Calculated properties

1. NiSi in Pnma, dissolved Fe, rich limits set by the pure elements or spontaneous vacancies, ignoring other compounds: r2SCAN (remark: this method missed its lab check; this route is in doubt) equilibrium activation energy of diffusion by Ni vacancies, from its most stable site (Ni-rich) 4.50 eV, equilibrium activation energy of diffusion by Ni vacancies, from its most stable site (Si-rich) 3.55 eV
2. NiAl intermetallic in Pm-3m, no. 221, Fe solute, chemical-potential range limited by precipitation of the pure elements or by vacancies forming spontaneously, without other compounds as competing phases: r2SCAN (remark: this method missed its lab check; this route is in doubt) equilibrium activation energy of diffusion by Ni vacancies, from its most stable site (Ni-rich) 4.72 eV, equilibrium activation energy of diffusion by Ni vacancies, from its most stable site (Al-rich) 2.82 eV